Computed values

Crystal & Symmetry & Method & Remark & Conduction-band effective mass [m_0] \\
\hline
Ba5Se4Te & I4/m & GLLB-SC & doubtful & 0.43 \\